Simulation summary

We ran DFT-PBEsol on ordered ZnSe₀.₅Te₀.₅ [Pm] (ordered Pm structure with 44% unlike-atom pairs) and found that its E_rel (reference: Pm ordering, 56% unlike pairs) is 6.381 meV atom⁻¹.